Relaxed structures from a DFT study of these cases:
- an O vacancy with added NH near the interface of amorphous Al2O3 on amorphous InGaZnO4
- an O vacancy near the interface of amorphous Al2O3 on amorphous InGaZnO4

They can include metastable forms and reference structures, such as a clean host or a free molecule. Learned potentials proposed many of the starting structures, and made any amorphous part.

A periodic cell (Al52Ga20HIn20NO157Zn20, charge +5, net moment 1 μB), relaxed in r2SCAN:
271
Lattice="11 0 0 0 11 0 0 0 25.6374" pbc="T T T"
O 0.277 9.929 0.198
Ga 8.252 3.672 0.305
O 7.533 9.472 0.271
In 2.538 3.934 0.499
Zn 6.895 0.261 0.604
O 5.66 7.164 0.607
Zn 3.518 0.603 0.684
Ga 5.681 5.289 1.035
In 3.567 7.479 1.033
In 9.418 9.09 0.955
O 9.029 5.213 1.056
In 10.965 6.138 1.112
O 1.407 7.726 1.107
O 5.889 3.196 1.235
O 3.836 5.346 1.389
Zn 10.855 2.936 1.622
O 3.327 9.896 1.613
O 0.402 1.023 1.719
O 3.085 2.226 1.726
O 8.958 2.586 1.688
Zn 1.465 9.659 1.76
O 0.905 4.451 2.196
O 5.861 0.282 2.354
O 9.65 7.511 2.427
O 8.869 10.494 2.508
Ga 5.713 2.099 2.64
O 6.434 5.61 2.793
Zn 8.446 5.821 2.815
Ga 10.398 0.345 3.048
O 4.323 7.758 3.032
O 0.429 9.765 3.425
In 4.261 9.914 3.448
Ga 2.786 2.128 3.505
Zn 8.658 2.801 3.549
O 1.071 6.786 3.66
Zn 4.929 4.768 3.816
Ga 10.724 8.009 3.834
Ga 1.361 4.951 3.926
O 4.56 2.754 3.95
In 7.413 10.823 3.955
O 7.001 1.946 4.084
Zn 2.881 7.207 4.201
In 6.059 7.376 4.183
O 9.362 4.437 4.282
O 2.951 0.468 4.351
O 10.023 1.455 4.466
O 1.612 3.074 4.536
O 3.193 5.282 4.512
O 5.981 9.474 4.534
O 8.019 7.07 4.797
Zn 1.483 10.092 5.038
O 2.991 8.917 5.081
Zn 10.783 3.327 5.416
O 6.194 4.454 5.356
Ga 5.811 2.676 5.578
O 10.643 8.333 5.623
O 0.804 5.07 5.848
In 8.231 5.227 5.816
O 8.366 10.357 5.816
O 5.151 6.91 6.034
Zn 3.507 0.781 6.19
In 2.721 4.238 6.34
In 9.889 0.648 6.498
In 8.72 8.313 6.482
O 4.163 2.516 6.605
Zn 0.34 6.75 6.668
O 0.828 10.832 6.68
O 6.753 1.685 6.806
In 3.963 8.331 6.846
O 9.998 2.681 7.068
O 4.485 10.44 7.123
Zn 5.656 5.512 7.32
O 9.446 6.441 7.263
O 1.813 7.847 7.539
In 6.764 10.735 7.52
O 7.433 4.621 7.616
O 7.18 8.725 7.789
O 1.942 2.985 7.865
Ga 0.971 9.493 7.936
O 3.992 4.77 7.994
In 8.053 2.697 8.137
O 8.643 0.575 8.335
Ga 3.69 2.929 8.548
O 10.292 9.136 8.659
Zn 8.47 5.721 8.867
O 4.317 8.419 8.939
In 0.254 3.148 9.001
Ga 4.096 10.329 9
O 6.069 6.187 9.273
O 2.188 9.924 9.292
O 3.767 1.186 9.378
O 9.381 3.976 9.471
Zn 2.408 7.759 9.511
O 5.917 10.508 9.609
O 0.296 1.164 9.651
In 6.392 8.253 9.657
O 6.938 2.586 9.921
In 9.739 10.898 9.933
Ga 10.126 7.932 10.131
Ga 4.76 5.33 10.213
O 8.442 7.141 10.216
Zn 1.971 0.564 10.332
O 4.226 3.541 10.333
Zn 5.521 1.442 10.412
O 0.697 7.084 10.373
O 1.317 3.99 10.618
O 3.324 6.494 10.684
In 8.378 3.276 11.153
O 9.923 9.365 11.329
Ga 2.756 3.191 11.475
O 9.024 1.113 11.604
In 1.513 5.761 11.788
Zn 7.522 6.471 11.916
O 5.956 8.504 11.947
O 3.392 9.308 11.883
O 2.436 1.46 11.977
O 5.519 5.9 11.97
Ga 4.326 7.52 11.954
O 5.227 1.159 12.293
O 10.179 2.795 12.295
N 10.033 1.452 12.452
O 8.267 4.769 12.505
Zn 4.982 10.285 12.468
O 2.864 4.401 12.811
H 7.844 1.025 12.945
Ga 9.849 8.852 13.076
O 8.292 7.783 13.23
Ga 2.201 8.897 13.27
O 3.246 7.184 13.401
O 0.496 7.945 13.359
Zn 4.543 4.958 13.456
O 0.183 5.348 13.453
Ga 1.772 1.14 13.636
O 7.715 1.58 13.735
Ga 5.846 1.946 13.772
Al 10.682 3.738 13.799
O 1.224 10.422 13.776
O 6.06 3.737 13.915
Ga 6.708 8.437 13.871
Al 7.745 4.292 14.101
O 6.18 10.165 14.142
O 0.839 2.565 14.258
O 9.499 9.903 14.537
Al 0.427 6.661 14.614
O 9.247 3.586 14.854
In 9.302 0.932 15.037
O 3.012 9.084 15.027
O 7.415 5.672 15.102
Al 3.58 7.401 15.282
O 5.677 7.609 15.259
O 4.155 5.629 15.373
O 2.235 0.955 15.52
O 5.318 1.461 15.481
O 1.892 6.564 15.524
Al 1.87 10.258 15.637
O 10.103 7.132 15.658
Al 6.141 10.905 15.749
O 3.046 3.319 15.856
Al 5.806 5.736 15.967
Al 9.782 8.904 16.01
Al 1.364 2.466 16.059
Al 2.442 4.961 16.077
O 7.798 0.175 16.333
O 0.621 4.178 16.311
Al 8.519 6.496 16.268
O 10.552 1.787 16.45
O 8.135 8.297 16.366
O 0.368 9.643 16.404
Al 4.554 2.731 16.54
Al 9.822 3.498 16.721
O 5.742 4.076 16.829
O 5.437 9.743 16.84
Al 6.477 8.277 16.998
O 8.865 5.013 17.208
O 3.825 7.666 17.245
O 8.079 2.66 17.269
O 6.695 6.446 17.39
O 2.648 10.324 17.506
Al 7.279 4.138 17.704
O 2.539 5.18 17.832
Al 4.052 9.321 17.829
Al 7.864 1.04 17.885
O 4.203 1.861 18.02
O 1.53 2.383 17.977
Al 0.872 9.558 18.122
Al 2.601 1.002 18.426
Al 2.708 6.833 18.365
O 10.32 3.42 18.537
Al 1.109 4.269 18.517
O 1.37 7.94 18.537
O 10.161 9.05 18.641
O 6.416 0.488 18.694
O 9.326 0.733 18.804
Al 10.865 1.716 18.763
O 0.086 5.707 18.828
O 6.73 8.496 18.761
O 0.873 0.145 18.917
Al 9.44 4.992 19.238
Al 7.186 6.777 19.187
O 8.922 6.779 19.269
Al 10.674 7.383 19.277
O 7.452 4.669 19.363
Al 5.079 1.442 19.573
O 4.468 9.315 19.601
Al 9.432 10.23 19.741
Al 6.322 9.929 19.847
O 3.309 0.803 20.043
O 3.445 6.703 19.952
O 1.854 4.192 20.265
O 5.926 6.341 20.345
O 0.456 1.866 20.497
O 5.957 2.752 20.475
O 7.938 10.161 20.56
Al 4.823 7.711 20.737
Al 0.93 0.141 20.822
Al 6.119 4.577 20.808
O 5.543 0.29 20.949
O 1.983 9.687 20.86
O 9.752 4.682 20.957
Al 2.923 5.413 21.03
O 0.061 7.411 21
Al 3.699 10.304 21.067
O 10.387 10.351 21.161
Al 1.302 3.002 21.472
O 6.163 8.741 21.454
O 4.35 4.531 21.63
Al 6.577 1.623 21.848
Al 0.045 5.737 21.834
Al 1.603 8.122 21.773
O 3.614 8.319 21.976
O 1.829 6.259 22.131
O 8.239 2.314 22.234
Al 7.54 9.59 22.183
O 7.16 4.829 22.308
Al 8.83 4.152 22.39
O 2.671 2.446 22.509
O 0.976 0.412 22.61
O 0.457 3.984 22.633
O 3.822 10.901 22.825
Al 4.118 3.355 22.938
Al 10.56 10.203 22.937
O 9.012 9.046 23.039
O 6.98 0.096 23.059
O 9.792 5.886 23.13
O 5.579 2.371 23.151
Al 2.448 0.864 23.336
O 0.722 8.8 23.268
O 5.008 6.449 23.539
Al 4.154 7.935 23.604
Al 6.549 5.745 23.702
Al 9.266 7.417 23.766
Al 5.323 10.845 23.765
Al 8.673 1.694 23.851
O 9.958 0.517 24.222
O 9.281 3.511 24.189
O 7.572 7.124 24.224
O 5.377 9.128 24.237
Al 0.056 3.982 24.317
O 4.04 3.473 24.716
O 2.84 8.069 24.744
O 2.126 0.624 25.006
Al 5.694 2.654 25.036
Al 1.053 8.379 24.984
O 6.64 4.572 25.094
O 7.483 1.948 25.176
O 1.018 5.167 25.196
O 10.272 7.644 25.22
Al 6.55 8.214 25.195
O 5.173 0.822 25.261
O 0.516 2.632 25.368
Al 0.41 0.79 25.488

A periodic cell (Al52Ga20HIn20NO157Zn20, charge +6), relaxed in HSE06:
271
Lattice="11 0 0 0 11 0 0 0 25.6374" pbc="T T T"
O 0.244 9.926 0.19
Ga 8.245 3.684 0.308
O 7.529 9.466 0.263
In 2.544 3.945 0.501
Zn 6.874 0.252 0.578
O 5.641 7.181 0.586
Zn 3.5 0.622 0.67
In 9.405 9.076 0.94
Ga 5.667 5.309 1.024
In 3.554 7.484 1.008
O 9.031 5.219 1.06
In 10.963 6.135 1.089
O 1.398 7.726 1.087
O 5.888 3.2 1.234
O 3.826 5.365 1.36
Zn 10.861 2.934 1.607
O 3.32 9.917 1.61
O 0.385 1.015 1.702
O 3.06 2.241 1.723
O 8.957 2.604 1.684
Zn 1.459 9.671 1.73
O 0.897 4.462 2.196
O 5.871 0.292 2.341
O 9.671 7.518 2.407
O 8.878 10.465 2.513
Ga 5.735 2.101 2.636
O 6.411 5.623 2.783
Zn 8.434 5.851 2.799
Ga 10.399 0.332 3.033
O 4.307 7.765 3.007
O 0.451 9.772 3.416
In 4.262 9.909 3.422
Ga 2.802 2.132 3.505
Zn 8.669 2.787 3.546
O 1.083 6.782 3.669
Zn 4.933 4.753 3.82
Ga 10.755 8.019 3.8
O 4.577 2.744 3.943
Ga 1.377 4.949 3.921
In 7.41 10.814 3.921
O 7.007 1.93 4.088
Zn 2.887 7.207 4.189
In 6.032 7.377 4.157
O 2.98 0.469 4.345
O 9.36 4.411 4.31
O 10.036 1.44 4.454
O 1.629 3.076 4.534
O 3.203 5.278 4.524
O 5.986 9.465 4.476
O 7.99 7.046 4.747
Zn 1.508 10.111 5.022
O 3.005 8.918 5.084
Zn 10.788 3.337 5.422
O 6.197 4.444 5.361
Ga 5.831 2.667 5.575
O 10.618 8.324 5.586
O 0.826 5.063 5.848
In 8.212 5.225 5.791
O 8.353 10.362 5.791
O 5.173 6.921 6.028
Zn 3.58 0.768 6.164
In 2.727 4.226 6.338
In 8.688 8.301 6.386
In 9.885 0.637 6.458
O 4.179 2.514 6.602
Zn 0.33 6.754 6.626
O 0.796 10.799 6.669
O 6.763 1.682 6.818
In 3.963 8.317 6.833
O 10.019 2.65 7.078
O 4.529 10.419 7.109
O 9.428 6.458 7.202
Zn 5.665 5.496 7.304
O 1.817 7.831 7.539
In 6.796 10.729 7.504
O 7.458 4.62 7.606
O 7.221 8.73 7.757
O 1.96 2.999 7.88
Ga 0.995 9.476 7.921
O 4.008 4.757 7.994
In 8.072 2.696 8.123
O 8.666 0.57 8.324
Ga 3.708 2.918 8.541
O 10.35 9.123 8.708
Zn 8.522 5.75 8.814
O 4.323 8.401 8.915
In 0.262 3.122 8.985
Ga 4.126 10.312 8.971
O 6.062 6.181 9.28
O 2.223 9.92 9.267
O 3.818 1.171 9.369
O 9.4 3.985 9.459
Zn 2.395 7.752 9.519
In 6.39 8.234 9.583
O 5.942 10.462 9.594
O 0.34 1.161 9.686
O 6.937 2.6 9.896
In 9.802 10.866 9.861
Ga 4.719 5.333 10.177
O 8.441 7.156 10.196
Ga 10.121 7.95 10.184
Zn 2.032 0.556 10.321
O 4.199 3.544 10.329
Zn 5.565 1.401 10.412
O 0.681 7.095 10.441
O 1.282 3.943 10.646
O 3.292 6.48 10.694
In 8.261 3.481 11.104
O 9.177 1.371 11.406
O 9.866 9.416 11.355
Ga 2.754 3.183 11.477
In 1.47 5.71 11.792
Zn 7.474 6.58 11.906
O 3.409 9.281 11.903
O 2.495 1.445 11.991
O 5.482 5.867 11.955
Ga 4.318 7.482 11.97
O 5.962 8.445 12.01
N 10.124 1.712 12.163
O 5.335 1.107 12.3
O 10.112 2.924 12.36
O 8.245 4.887 12.501
Zn 4.999 10.249 12.476
O 2.841 4.369 12.837
Ga 9.851 8.882 13.107
H 7.747 0.538 13.215
O 8.3 7.826 13.268
Ga 2.221 8.87 13.287
Zn 4.566 4.892 13.43
O 3.243 7.176 13.424
O 0.482 7.97 13.383
O 0.193 5.359 13.493
Ga 1.828 1.091 13.634
O 7.851 1.376 13.682
Ga 5.985 1.892 13.767
O 1.26 10.395 13.794
O 6.159 3.683 13.861
Ga 6.704 8.432 13.916
Al 7.784 4.357 14.092
Al 10.858 3.839 14.241
O 6.21 10.169 14.186
O 0.689 2.334 14.261
Al 0.433 6.697 14.629
O 9.523 9.931 14.582
O 9.194 3.542 14.88
O 3.031 9.069 15.048
O 7.417 5.693 15.122
In 9.309 0.919 15.164
Al 3.585 7.387 15.291
O 5.673 7.598 15.293
O 4.163 5.605 15.358
O 2.275 0.931 15.537
O 5.357 1.47 15.468
O 1.898 6.56 15.537
O 10.106 7.135 15.69
Al 1.887 10.235 15.653
O 3.023 3.301 15.835
Al 6.13 10.902 15.798
O 0.532 4.141 15.972
Al 2.469 4.957 16.04
Al 5.804 5.747 15.976
Al 9.791 8.899 16.044
Al 1.364 2.412 16.058
Al 8.514 6.509 16.303
O 7.778 0.192 16.395
O 8.133 8.304 16.388
O 0.379 9.64 16.419
Al 4.55 2.721 16.523
O 10.54 1.787 16.553
Al 9.737 3.469 16.772
O 5.732 4.077 16.819
O 5.424 9.724 16.86
Al 6.475 8.268 17.023
O 8.861 5.015 17.222
O 8.061 2.68 17.339
O 3.812 7.63 17.258
O 6.704 6.429 17.405
O 2.647 10.307 17.521
Al 7.25 4.177 17.724
O 2.441 5.149 17.798
Al 4.038 9.288 17.843
Al 7.834 1.054 17.945
O 4.197 1.864 18.008
O 1.536 2.425 17.953
Al 0.883 9.561 18.137
Al 2.599 1.01 18.416
Al 2.673 6.802 18.363
O 10.358 3.454 18.523
O 1.359 7.935 18.541
O 10.165 9.064 18.644
O 6.383 0.484 18.708
Al 10.857 1.718 18.727
Al 1.13 4.254 18.676
O 9.313 0.749 18.826
O 6.705 8.477 18.779
O 0.874 0.17 18.89
O 0.102 5.705 18.887
Al 7.181 6.768 19.213
O 8.925 6.79 19.245
Al 9.436 5.013 19.252
Al 10.674 7.395 19.292
O 7.446 4.697 19.379
Al 5.059 1.445 19.583
O 4.451 9.308 19.606
Al 9.423 10.236 19.744
O 3.435 6.671 19.941
Al 6.299 9.923 19.863
O 3.303 0.809 20.031
O 1.89 4.179 20.327
O 5.913 6.341 20.361
O 0.473 1.893 20.459
O 5.945 2.761 20.475
O 7.925 10.153 20.549
Al 4.81 7.713 20.734
Al 0.922 0.163 20.807
Al 6.104 4.582 20.838
O 1.964 9.703 20.845
O 5.527 0.297 20.956
O 9.741 4.686 20.96
O 0.041 7.429 21.012
Al 2.93 5.43 21.081
Al 3.683 10.306 21.061
O 10.381 10.377 21.151
O 6.145 8.754 21.449
Al 1.293 2.981 21.513
O 4.349 4.535 21.666
Al 0.028 5.749 21.84
Al 1.583 8.142 21.776
Al 6.572 1.633 21.851
O 3.589 8.321 21.96
O 1.806 6.278 22.135
O 8.227 2.333 22.237
Al 7.527 9.599 22.18
O 7.148 4.838 22.321
Al 8.822 4.175 22.404
O 2.665 2.446 22.537
O 0.959 0.455 22.584
O 0.438 3.99 22.634
O 3.802 10.898 22.814
Al 10.547 10.225 22.927
O 6.975 0.107 23.046
Al 4.116 3.346 22.956
O 9.003 9.056 23.021
O 9.764 5.896 23.114
O 5.568 2.358 23.154
Al 2.433 0.855 23.336
O 0.716 8.835 23.261
O 5.005 6.485 23.524
Al 4.144 7.965 23.594
Al 6.534 5.763 23.708
Al 5.313 10.872 23.741
Al 8.665 1.713 23.849
Al 9.252 7.43 23.753
O 9.946 0.527 24.202
O 9.273 3.523 24.192
O 7.561 7.141 24.213
O 5.37 9.154 24.218
Al 0.051 3.964 24.32
O 4.043 3.475 24.726
O 2.829 8.085 24.732
O 2.101 0.598 24.996
Al 5.693 2.656 25.044
Al 1.038 8.392 24.974
O 6.631 4.592 25.101
O 5.162 0.828 25.25
O 7.476 1.96 25.17
O 1.014 5.14 25.2
O 10.268 7.643 25.198
Al 6.533 8.227 25.175
O 0.503 2.615 25.356
Al 0.389 0.784 25.479

A periodic cell (Al52Ga20HIn20NO157Zn20, charge +5, net moment 1 μB), relaxed in HSE06:
271
Lattice="11 0 0 0 11 0 0 0 25.6374" pbc="T T T"
O 0.246 9.921 0.194
Ga 8.243 3.678 0.309
O 7.536 9.464 0.256
In 2.544 3.944 0.493
Zn 6.872 0.244 0.584
O 5.652 7.184 0.591
Zn 3.498 0.618 0.668
In 9.406 9.07 0.948
Ga 5.672 5.311 1.024
In 3.561 7.488 1.008
O 9.03 5.214 1.054
In 10.96 6.133 1.082
O 1.401 7.721 1.079
O 5.889 3.191 1.233
O 3.828 5.368 1.337
Zn 10.856 2.929 1.607
O 3.319 9.912 1.61
O 0.372 1.01 1.702
O 3.044 2.238 1.713
O 8.948 2.605 1.694
Zn 1.459 9.658 1.738
O 0.887 4.464 2.188
O 5.879 0.287 2.345
O 9.668 7.507 2.411
O 8.877 10.455 2.524
Ga 5.749 2.095 2.641
O 6.416 5.62 2.783
Zn 8.443 5.819 2.813
Ga 10.399 0.325 3.045
O 4.315 7.763 3.007
O 0.449 9.763 3.42
In 4.262 9.906 3.427
Ga 2.808 2.129 3.499
Zn 8.673 2.777 3.564
O 1.09 6.791 3.658
Zn 4.95 4.745 3.832
Ga 10.745 8.01 3.809
O 4.579 2.743 3.929
Ga 1.373 4.956 3.909
In 7.419 10.807 3.947
O 7.008 1.919 4.101
Zn 2.897 7.204 4.197
In 6.038 7.374 4.173
O 2.975 0.465 4.337
O 9.344 4.423 4.305
O 10.029 1.431 4.463
O 1.624 3.077 4.516
O 3.204 5.272 4.493
O 5.987 9.461 4.476
O 7.988 7.052 4.783
Zn 1.5 10.091 5.037
O 3.01 8.916 5.083
Zn 10.79 3.335 5.422
O 6.214 4.435 5.358
Ga 5.841 2.663 5.593
O 10.612 8.317 5.591
O 0.823 5.07 5.83
In 8.216 5.226 5.818
O 8.355 10.36 5.819
O 5.154 6.918 6.031
Zn 3.568 0.76 6.164
In 2.726 4.211 6.304
In 8.695 8.302 6.435
In 9.881 0.64 6.499
O 4.188 2.5 6.576
Zn 0.34 6.757 6.645
O 0.795 10.803 6.669
O 6.777 1.688 6.841
In 3.963 8.329 6.848
O 10.001 2.663 7.065
O 4.528 10.423 7.111
O 9.441 6.45 7.229
Zn 5.651 5.516 7.344
O 1.806 7.861 7.542
O 7.449 4.626 7.628
In 6.808 10.739 7.553
O 1.958 2.959 7.829
O 7.214 8.73 7.793
O 3.976 4.747 7.929
Ga 0.975 9.506 7.956
In 8.068 2.705 8.165
O 8.676 0.579 8.36
Ga 3.699 2.936 8.524
O 10.321 9.172 8.717
Zn 8.532 5.721 8.851
O 4.324 8.422 8.926
In 0.282 3.112 8.965
Ga 4.128 10.337 8.979
O 6.031 6.19 9.286
O 2.228 9.938 9.274
O 3.818 1.2 9.359
O 9.44 3.978 9.461
Zn 2.407 7.757 9.515
In 6.388 8.241 9.634
O 5.937 10.494 9.603
O 0.325 1.157 9.66
O 7.035 2.573 9.979
In 9.754 10.932 9.983
O 8.445 7.137 10.207
Ga 10.117 7.958 10.154
Zn 2.011 0.567 10.319
O 4.229 3.557 10.312
Ga 4.761 5.341 10.272
Zn 5.568 1.465 10.416
O 0.677 7.085 10.389
O 1.339 3.951 10.578
O 3.303 6.496 10.704
In 8.502 3.302 11.175
O 9.883 9.378 11.356
Ga 2.77 3.179 11.465
O 9.118 1.188 11.662
In 1.456 5.702 11.748
Zn 7.52 6.484 11.917
O 3.387 9.296 11.914
O 2.481 1.446 11.973
O 5.497 5.909 11.99
Ga 4.311 7.524 11.968
O 5.95 8.491 11.95
O 5.241 1.154 12.29
O 10.188 2.853 12.48
O 8.196 4.773 12.499
Zn 4.991 10.281 12.463
N 10.065 1.538 12.575
O 2.85 4.404 12.784
H 7.877 1.102 12.908
Ga 9.836 8.853 13.099
O 8.278 7.792 13.248
Ga 2.214 8.87 13.303
O 0.183 5.358 13.445
O 3.278 7.189 13.442
O 0.488 7.96 13.37
Zn 4.522 4.958 13.465
Ga 1.829 1.091 13.628
O 7.702 1.579 13.736
Ga 5.849 1.943 13.771
O 1.254 10.4 13.806
O 6.037 3.734 13.947
Ga 6.689 8.433 13.874
Al 10.815 3.797 14.111
Al 7.736 4.274 14.099
O 0.889 2.469 14.248
O 6.162 10.151 14.159
Al 0.429 6.669 14.603
O 9.51 9.905 14.562
O 9.203 3.563 14.897
In 9.305 0.939 15.007
O 7.417 5.651 15.118
O 3.02 9.07 15.063
Al 3.581 7.391 15.303
O 5.689 7.591 15.28
O 4.146 5.62 15.395
O 5.308 1.455 15.478
O 1.886 6.567 15.527
O 2.272 0.926 15.556
O 10.101 7.128 15.651
Al 1.874 10.24 15.656
Al 6.134 10.903 15.757
O 3.032 3.318 15.862
Al 1.372 2.433 16.035
O 0.528 4.168 15.977
Al 2.424 4.957 16.045
Al 5.805 5.724 15.967
Al 9.789 8.895 16.017
O 7.788 0.214 16.322
Al 8.521 6.491 16.265
O 8.147 8.287 16.395
O 0.374 9.623 16.421
O 10.539 1.783 16.462
Al 4.548 2.727 16.534
Al 9.765 3.479 16.725
O 5.731 4.071 16.841
O 5.441 9.728 16.847
Al 6.479 8.259 17.001
O 8.873 5.027 17.233
O 8.073 2.689 17.323
O 3.811 7.641 17.261
O 6.695 6.422 17.4
O 2.646 10.302 17.531
Al 7.264 4.177 17.714
O 2.43 5.16 17.805
Al 4.051 9.298 17.827
Al 7.853 1.052 17.882
O 1.527 2.416 17.947
O 4.197 1.865 18.017
Al 0.878 9.553 18.136
Al 2.598 1.007 18.405
Al 2.675 6.809 18.361
O 10.36 3.447 18.504
O 1.355 7.93 18.554
O 6.41 0.49 18.691
Al 10.861 1.717 18.712
Al 1.12 4.252 18.663
O 10.168 9.058 18.661
O 9.32 0.744 18.794
O 6.703 8.476 18.766
O 0.871 0.162 18.89
O 0.097 5.702 18.905
Al 9.431 5.008 19.24
Al 7.181 6.766 19.197
O 8.92 6.787 19.274
Al 10.665 7.394 19.302
O 7.445 4.69 19.377
Al 5.072 1.444 19.567
O 4.457 9.312 19.599
Al 9.427 10.246 19.734
Al 6.31 9.927 19.841
O 3.442 6.672 19.937
O 3.3 0.808 20.027
O 1.891 4.175 20.319
O 5.918 6.343 20.358
O 0.469 1.891 20.454
O 5.944 2.76 20.476
O 7.93 10.155 20.541
Al 4.814 7.717 20.72
Al 0.925 0.162 20.798
Al 6.112 4.582 20.824
O 5.533 0.296 20.94
O 1.968 9.7 20.851
O 9.741 4.674 20.954
O 0.039 7.429 21.023
Al 3.687 10.311 21.047
Al 2.933 5.425 21.069
O 10.379 10.385 21.148
O 6.148 8.754 21.443
Al 1.296 2.977 21.502
O 4.352 4.536 21.663
Al 6.573 1.63 21.841
Al 0.029 5.74 21.829
Al 1.587 8.137 21.773
O 3.595 8.31 21.957
O 1.808 6.27 22.127
O 8.228 2.326 22.233
Al 7.531 9.597 22.167
O 7.149 4.832 22.318
Al 8.822 4.166 22.396
O 2.668 2.443 22.531
O 0.962 0.453 22.579
O 0.44 3.981 22.63
O 3.808 10.896 22.808
Al 4.12 3.341 22.948
Al 10.55 10.223 22.919
O 6.978 0.103 23.039
O 9.005 9.052 23.014
O 9.77 5.889 23.112
O 5.57 2.35 23.152
Al 2.436 0.851 23.329
O 0.72 8.834 23.261
O 5.009 6.48 23.542
Al 4.149 7.96 23.59
Al 6.538 5.756 23.706
Al 9.257 7.426 23.744
Al 5.318 10.868 23.736
Al 8.663 1.705 23.845
O 9.947 0.521 24.2
O 9.271 3.516 24.188
O 7.567 7.135 24.208
O 5.375 9.151 24.215
Al 0.049 3.958 24.314
O 4.044 3.467 24.719
O 2.834 8.088 24.73
O 2.101 0.594 24.991
Al 5.692 2.649 25.043
Al 1.042 8.393 24.973
O 6.633 4.588 25.101
O 5.162 0.82 25.248
O 7.478 1.952 25.17
O 1.012 5.135 25.193
O 10.268 7.643 25.195
Al 6.54 8.222 25.169
O 0.497 2.61 25.355
Al 0.389 0.779 25.478
